Formula & Space group & System & Functional & Remark & Result \\
\hline
CuCo2Al3 & P4/mmm & on the lattice of AgCo2Al3 & r²SCAN & - & DOS near E_F (about ±0.2 eV) 0.419 states/eV per atom \\
ordered In0.875Al0.125Sb & #160 & - & PBE0-1/3 & - & calculated band gap 1.4 eV \\
TiIrCu2 & P4/mmm & - & PBEsol & - & directionally averaged resistivity–mean free path product 10.61 10⁻¹⁶ Ω m²; in-plane ρ_0 × λ (⊥ c) 8.292 10⁻¹⁶ Ω m²; bulk resistivity × MFP, c direction 24.05 10⁻¹⁶ Ω m²; Poisson's ratio from the Hill-averaged bulk and shear moduli 0.345; longitudinal wave speed c_L in a polycrystal 5.098 km s⁻¹; transverse elastic wave velocity in the polycrystal 2.480 km s⁻¹ \\
LiS2 & P21/c & - & HSE06 & - & mean first-shell distance ⟨R⟩ for the S site 1.975 Å \\
K2PdF3Cl & #38 & - & PET-MAD-S 1.6 (machine-learned potential) & - & heat of formation -2.2 eV atom⁻¹ \\
zirconium titanium platinum silicide Zr2TiPtSi4 & #6 & - & LDA & doubtful: the average over energy may be far from the value at the Fermi level itself, and can even change the other way & DOS near E_F (about ±0.2 eV) 0.434 states/eV per atom \\
Nb6MoSn intermetallic & #200 & - & r²SCAN & - & heat of formation -0.1 eV atom⁻¹ \\
Ca3Mn2O5 & Immm & - & HSE06 & - & total magnetic moment per atom 0.7 μ_B/atom \\
MgGa2SiN4 & #121 & under an applied pressure of 3 GPa & HSE06 & - & calculated band gap 4.3 eV \\
Nb2Ru2CN & #6 & - & PET-OMat-S (machine-learned potential) & - & incompressibility 235 GPa \\
ordered MoS0.5SeTe0.5 & #160 & - & MACE-MPA-0+D3(BJ) (machine-learned potential) & - & cell volume per atom 20 Å3/atom \\
Nb2CoIr3 & C2/m & - & HSE12s & doubtful & cell volume per atom 15 Å3/atom \\